Computed values

Li2SnMoO6 (R3) by PBE → total (electronic + ionic) dielectric constant 39
anatase TiO2 (#141), (001) in-plane biaxial strain of -1% by r2SCAN+D3(BJ) → total (electronic + ionic) dielectric constant 38 [experiment: unstrained TiO2 (anatase, I41/amd): static permittivity 31 (298 K, at 1 MHz)]
rocksalt CaSe, sheared by +2.25% between the [001] and [110] axes by PBEsol → total (electronic + ionic) dielectric constant 12 [experiment: unstrained CaSe (Fm-3m): static permittivity 7.8]
ordered In0.25Al0.75N (#156), (0001) in-plane biaxial strain of -0.5% by PBEsol → total (electronic + ionic) dielectric constant 10
CaSnO2 (#99) by PBE+D3(BJ) → total (electronic + ionic) dielectric constant 14
zircon-type ZrSiO4, -3% [110] uniaxial strain by r2SCAN → total (electronic + ionic) dielectric constant 12 [experiment: unstrained ZrSiO4 (zircon, I41/amd): static permittivity 12 (ceramic, approximate value)]
NaPF6 (Fm-3m) by PBEsol → total (electronic + ionic) dielectric constant 3
ordered Hf0.5Ti0.5O2 (#26), (100) in-plane biaxial strain of +0.75% by r2SCAN → total (electronic + ionic) dielectric constant 15 [experiment: unstrained Hf0.5Ti0.5O2 (phase not stated): static permittivity 34.6 (ceramic, furnace-cooled (low) form)]
Ca3AsCl3 (Pm-3m) by PBEsol → total (electronic + ionic) dielectric constant 11
double perovskite Ba2ZnMoO6, at a pressure of 4 GPa by PBE (remark: doubtful) → total (electronic + ionic) dielectric constant 35
wurtzite BN, -1.5% [11-20] uniaxial strain by PBEsol → total (electronic + ionic) dielectric constant 7 [experiment: unstrained BN (phase not stated): static permittivity 7.1]
InGa2P3 (#119), -1.2% [100] uniaxial strain by PBEsol (remark: doubtful) → total (electronic + ionic) dielectric constant 13
NaCuTiN2 (#115) by PBEsol → total (electronic + ionic) dielectric constant 16
WSSe (Pm), -2.4% biaxial strain in the (001) plane by PBE+D3(BJ) (remark: doubtful) → total (electronic + ionic) dielectric constant 13
2H-WSe2, (0001) in-plane biaxial strain of -0.5% by PBE+D3(BJ) → total (electronic + ionic) dielectric constant 13 [experiment: unstrained WSe2 (P63/mmc): static permittivity 9 (along c)]
ordered KBr0.5I0.5 (#123) by PBE → total (electronic + ionic) dielectric constant 12